First-principles data

Compound & Space group & Method & Slack-model lattice thermal conductivity κ$_{L}$ at 300 K [W/m-K] \\
\hline
La3CuSnSe7 & P63 & Slack's formula on r2SCAN's elastic constants & 1.3 \\